Computed values

When InAlO3 in R3c, #161 (+1.6% (0001) biaxial strain) is calculated with PET-OMAD-S (machine-learned potential), the energy relative to the unstrained structure is 6.913 meV per atom and the average in-plane normal stress (+ tensile, − compressive) is 6.801 GPa.
We ran GGA-PBEsol on ordered Sn0.0625Ge0.1875Si0.75 in R3m, #160 (+1.5% (0001) biaxial strain) and found that its energy relative to the unstrained structure is 5.248 meV per atom and its average in-plane normal stress (+ tensile, − compressive) is 2.649 GPa.
We ran GGA-PBEsol on GaB2P3 in Cmc21, #36 (+2.4% equibiaxial strain in (100), other strain components zero) and found that its energy relative to the unstrained structure is 16.61 meV per atom and its average in-plane normal stress (+ tensile, − compressive) is 7.655 GPa.
We ran MACE-MPA-0 (machine-learned potential) on NiMo in P4/mmm, #123 (+1.6% (001) biaxial strain) and found that its energy relative to the unstrained structure is 6.660 meV per atom and its average in-plane normal stress (+ tensile, − compressive) is 4.876 GPa.
We ran PET-OMAD-S (machine-learned potential) on ordered Si0.5Sn0.5 in Cm, #8 (+2% equibiaxial strain in (010), other strain components zero) and found that its energy relative to the unstrained structure is 8.413 meV per atom and its average in-plane normal stress (+ tensile, − compressive) is 2.435 GPa.
We ran PET-OMat-S (machine-learned potential) on w-InN (-3% (10-10) biaxial strain) and found that its energy relative to the unstrained structure is 19.18 meV per atom and its average in-plane normal stress (+ tensile, − compressive) is -6.415 GPa.
We ran PET-OMAD-S (machine-learned potential) on Ba2LaCu3O7 in Pmmm (+2% uniaxial strain along [001]) and found that its energy relative to the unstrained structure is 1.833 meV per atom and its σ (uniaxial, tension positive) is 2.166 GPa.
We ran PET-OMat-S (machine-learned potential) on GaBP2 in P3m1, #156 (+0.8% (0001) biaxial strain) and found that its energy relative to the unstrained structure is 1.395 meV per atom and its average in-plane normal stress (+ tensile, − compressive) is 1.711 GPa.